crystal  space group  theory  density of states within about 0.2 eV of the Fermi level [states/eV per atom]
Cd4BiTeSBr  I-4m2  rev-vdW-DF2  0.367